Simulation summary

* SrLaAsS (R3m): MACE-MPA-0+D3(BJ) (machine-learned potential) elastic constant C44 46.92 GPa, Hill-averaged Poisson ratio 0.240, polycrystalline P-wave velocity 4.605 km/s, aggregate shear-wave velocity VS 2.694 km/s, θD^el 293.0 K
* Li6AsSb (P-6m2), (11-20) surface, 4.5 Å film: r²SCAN ionization potential 3.47 eV
* Ba₂Au₃Zn₄Sn (P4̄m2), neutral C interstitial defect (Cᵢ), 30-atom supercell: GGA-PBEsol (remark: doubtful: it relaxed to a cell whose proportions differ from the given one's by over 8%) DOS near EF (about ±0.4 eV) 0.433 states/eV per atom
* CrIr₄ (I4/m): LDA+SOC DOS near EF (about ±0.2 eV) 0.971 states/eV per atom
* LiBeAs (P63mc), (11-20) surface, 9.6 Å film: EV93 ionization potential 3.64 eV
* MgYCuP₂ (112̄0) surface (P3m1), film 8.0 angstroms in thickness: r²SCAN ionization potential 3.93 eV
* LaRhP (110) surface (I4₁md), film 4.3 angstroms in thickness: optB88-vdW work function φ 3.16 eV
* ScZr₃Pd₁₂ (P4/mmm), Co on the Pd site (Co_Pd) (site 4 of 5), sublattice concentration 1/24: GGA-PBEsol DOS near EF (about ±0.4 eV) 0.279 states/eV per atom, spin polarization near EF -29.54 %, total magnetic moment per cell 0.645 Bohr magnetons, maximum spin magnetic moment on a single atom 0.737 Bohr magnetons
* V₃Cr₃Mn₂ (Pmmm): r²SCAN DOS near EF (about ±0.4 eV) 0.550 states/eV per atom
* MgIr₂Sn₂ (112̄0) surface (P3̄m1), film 8.9 angstroms in thickness: r²SCAN surface energy γ 1.15 J m⁻²
* Ca₄Al₃GaAs₄O₄ (Cm): HSE mean nearest-neighbour distance of Al 1.750 angstrom, mean nearest-neighbour distance of Ga 1.864 angstrom
* SrCu3Ge2 (C2/m), (110) surface, 3.9 Å film: WC DOS near EF (about ±0.2 eV) 0.605 states/eV per atom